Calculated properties

Crystal & Space group & Case & Theory & Remark & Result \\
\hline
amorphous oxide with a metal composition of In:Ga:Zn = 1:1:2 & - & O atom (neighbours In at 2.03 Å (which has 4 O), Zn at 2.13 Å (4 O), Zn at 2.13 Å (4 O), In at 2.44 Å (6 O); 2.6 Å from the defect) at an O vacancy holding one H (charge +1; as H on metal; the missing O was bonded to 3 In and 1 Zn; nearest metals Zn at 1.9 Å, In at 2.2 Å, In at 2.3 Å, In at 2.7 Å and Zn at 3.6 Å) & r2SCAN & not checked against measurements; a learned potential made the glass; includes a lasting rearrangement of the glass; without the cell's charged background, about 0.2 eV higher per unit of positive charge; with the core hole its sign may differ & O 1s BE shift (initial state only) vs. mean O BE of the defect-free film 0.69 eV; initial-state oxygen 1s core-electron binding energy minus that of the same atom without the defect 0.45 eV \\
gas-phase dissociation Ni(CO)2(py)⁺ → Ni(CO)2 + pyridine⁺ & - & py: pyridine & ωB97M-V//ωB97X-D3(BJ) & not checked against measurements; the double hybrid and the other functionals disagree & dissociation energy at 0 K 4.07 eV \\
bare NiSi(010), in the setting Pnma, whose b is the shortest axis & - & surface Ni atom (bonded to 4 Si, and to N of the adsorbate; 0.4 Å above the adsorbate-free surface's top heavy atom) beside reacted N2O (split into N2 (on Ni) and O (on Si)), coverage 0.89 per nm² & r2SCAN+rVV10 & the thin slab distorts; the surface is metastable, as it has a lower form; other products may be lower & shortest Ni-Si bond distance 2.26 angstrom; longest Ni–Si bond length 2.41 angstrom; substrate–adsorbate bond distance d(Ni–N) 1.85 angstrom \\
amorphous gallium zinc oxide with an atomic Ga:Zn ratio of 1:1 & - & O atom (bonded to 2 Ga and 1 Zn at 1.87 to 1.96 Å), pristine, quenched model 2 & LAK on r2SCAN geometries & such values missed their lab check; a learned potential made the glass & ¹⁷O QCC (C_Q) 4.47 MHz \\
CH3CH(CH3)N* + O* → CH3C(CH3)N* + OH* step on the (111) surface of Cu & - & - & r2SCAN+rVV10//rev-vdW-DF2 & not checked against measurements & reaction energy E_rxn, non-interacting separate adsorbates -0.64 eV \\
isolated B⁰–Si⁰ atom pair & - & spin treatment: unrestricted, state: lowest found & scalar-relativistic r2SCAN & - & total spin squared ⟨S²⟩ at an interatomic distance of 0.3 Å 0.78; total spin squared ⟨S²⟩ at an interatomic distance of 0.35 Å 0.78; total spin squared ⟨S²⟩ at an interatomic distance of 0.4 Å 0.77; total spin squared ⟨S²⟩ at an interatomic distance of 0.45 Å 0.76; total spin squared ⟨S²⟩ at an interatomic distance of 0.5 Å 0.76; total spin squared ⟨S²⟩ at an interatomic distance of 0.6 Å 0.76 \\
H at a subsurface interstitial site of Ru(0001) & - & 9 H adatoms per cell (15.7 nm⁻²), the most weakly bound one moved to its preferred site between 2.15 and 4.3 Å deep while the rest remain adsorbed & rev-vdW-DF2 & - & height of H relative to the top atomic plane of the clean surface -3.14 angstrom; r(H–nearest Ru) 1.92 angstrom; d(H–H) to the nearest other atom of the adlayer 4.26 angstrom; net charge on hydrogen (Bader partitioning) -0.18 e \\
alpha-quartz silicon(IV) oxide & #154 & hydrogen in an interstitial position paired with a fluorine-on-oxygen substitution, defect charge of 0 & r2SCAN & such values missed their lab check; the frozen core may make Si's shifts 10 to 20% too large & Si 2p binding energy shift relative to defect-free bulk in the initial-state approximation (single atom 0.7 Å from the defect centre) -0.81 eV; Si 2p binding energy shift relative to defect-free bulk in the initial-state approximation (single atom 3.0 Å from the defect centre) -0.19 eV; Si 2p binding energy shift relative to defect-free bulk in the initial-state approximation (single atom 3.2 Å from the defect centre) -0.14 eV; Si 2p binding energy shift relative to defect-free bulk in the initial-state approximation (single atom 3.4 Å from the defect centre) 0.18 eV; Si 2p binding energy shift relative to defect-free bulk in the initial-state approximation (single atom 4.3 Å from the defect centre) -0.01 eV; Si 2p binding energy shift relative to defect-free bulk in the initial-state approximation (single atom 4.6 Å from the defect centre) 0.06 eV \\
fluorinated bixbyite In2O3(111), F areal density 3.4 × 10¹⁴ cm⁻² & - & reaction In* + F* + Sn(acac)2(g) → In(acac)* + SnF(acac)(g) at a top In atom (originally bonded to 3 O and 3 F), in-plane supercell area: 1.78 nm2 & ωB97M-V//r2SCAN+rVV10 & not checked against measurements; a state may be metastable & reaction energy ΔE for taking up the ligand -0.57 eV \\
Ta lattice-matched in-plane to an Pt(111) substrate & - & - & r2SCAN+rVV10 & - & lower principal epitaxial strain with respect to its own bcc (110) (positive = tensile) -15.7 %; maximum principal misfit strain against its own bcc (110) plane (positive in tension) 3.2 %; biaxial misfit strain relative to fcc (111) at equal atomic volume (tensile positive) -5.4 % \\
zinc-blende cadmium(II) telluride & - & zinc-on-cadmium substitution, electrically neutral, 1x10^20 defects/cc & HSE06 (partly with r2SCAN force constants) + T-matrix and Boltzmann transport & the same calculation in r2SCAN missed its lab check; a lower structure may have been missed; this charge state may not be the stable one & lattice thermal conductivity at 300 K with defect scattering from the mass difference only 6.39 W m⁻¹ K⁻¹; κ_lat at 300 K with the defect modeled as a pure force-constant perturbation 6.37 W m⁻¹ K⁻¹ \\
180° domain wall parallel to (10-10) in ZnS (wurtzite, P6_3mc) & - & zigzag IDB*, -4% biaxial strain in the c-plane & HSE06 on r2SCAN+rVV10 geometries & not checked against measurements & γ_DW 182.5 mJ/m²; areal energy barrier for rigid domain-wall motion by one step 322.5 mJ/m² \\
bulk solid ZnO & P63mc & etch reaction ZnO(s) + 2 Hdmae(g) → Zn(dmae)2(g) + H2O(g) (dmae = 2-dimethylaminoethoxide) & RPBE//r2SCAN+rVV10 & only r2SCAN+rVV10 has a lab check's verdict & total reaction energy per atom removed 0.70 eV \\
am-InGaZnO4 & - & O atom (bonded to 3 In and 1 Zn at 1.94 to 2.34 Å), pristine, quenched model 7 & LAK on r2SCAN geometries & such values missed their lab check; a learned potential made the glass; the sign means little, as η is near 1 & ¹⁷O QCC (C_Q) -2.34 MHz \\
gas-phase dissociation Ru(cod)⁻ → Ru⁻ + cod & - & cod: 1,5-cyclooctadiene & ωB97M-V//ωB97X-D3(BJ) & not checked against measurements; an atom's spin-orbit lowering may be too small; more diffuse functions might bind the anion more & dissociation energy at 0 K 1.97 eV \\
Ni(cyclo[CCHCHCHCH]) adsorbed on Si-terminated NiSi2(111) & - & - & RPBE//rev-vdW-DF2 & the same calculation in rev-vdW-DF2 missed its lab check; some starts fell apart, so it may be short-lived & formation energy E_f with respect to solid nickel and gaseous CH4 and H2 6.26 eV \\